First-principles data

r²SCAN+rVV10 run on ordered InSe0.5S0.5 [P-6m2] finished: volume per atom = 28.0 Å3/atom
LDA run on ordered HgS0.5Se0.5 [P3m1] finished: volume per atom = 26.3 Å3/atom
r2SCAN run on CoNiSi [F-43m], keeping the PtNiSi lattice finished: magnetization M = 0.74 Bohr magnetons per atom
WC run on BaInBi [P63/mmc] finished: volume per atom = 36.7 Å3/atom
PBE+U run on Co2Os2O7 [Fd-3m] finished: volume per atom = 11.3 Å3/atom
PBE run on ordered Ba0.5Sr0.5TiO3 [P4/mmm], +1.5% [001] uniaxial strain, lateral dimensions fixed finished: lowest ω_opt(Γ) (< 0 if imaginary) = -244.2 1/cm, relative permittivity εr (electronic contribution, averaged over directions) = 6.577, direction-averaged n(0) = 2.565; vs experimental value: Ba0.5Sr0.5TiO3 (alloy, Pm-3m): electronic permittivity = 5.37 (298 K, square of refractive index, film deposited at 0% OMR, refractive index squared), refractive index = 2.37 (film, at 600 nm, 298 K)
PBEsol run on ordered ZnS0.2Se0.4Te0.4 [Imm2] finished: theoretical Eg = 0.98 eV
RPBE run on ordered HfSe0.75S1.25, two-dimensional (2D) nanosheet, in-plane εxx = εyy = +1.2% finished: electron affinity (EA) = 4.97 eV
rev-vdW-DF2 run on TaPd3 [Pm-3m] (remark: without LO-TO splitting) finished: highest Γ-point phonon frequency = 207 1/cm
PET-OMat-S (machine-learned potential) run on gallium monoarsenide (GaAs) [P63/mmc] finished: lowest ω_opt(Γ) (< 0 if imaginary) = 80.79 1/cm
HSE06 run on PbGeSe2Te, two-dimensional (2D) nanosheet finished: theoretical Eg = 0.00 eV
PET-OMat-S (machine-learned potential) run on ordered Cd0.5Zn0.5Se0.5Te0.5 [P3m1] finished: volume per atom = 29.7 Å3/atom